First-principles data

Within r2SCAN meta-GGA, Sc4TiN4 (I4/m) is found to have a net magnetic moment of 0.00 μB/atom.